Computed values

## CdCl4V in C2/m
r²SCAN+U+rVV10 results
energy of formation: -1.48 eV/atom